Computed values

compound; symmetry; case; method; energy relative to the unstrained cell [meV/atom]; mean in-plane stress, positive in tension [GPa]
Cs2SnCdI6; P4/m; +1.5% biaxial strain in the (100) plane, other dimensions held; SevenNet-0 (machine-learned potential); 2.415; 0.546
In3PAsBi; #6; -0.8% biaxial strain parallel to (001); SevenNet-0 (machine-learned potential); 0.677; -0.429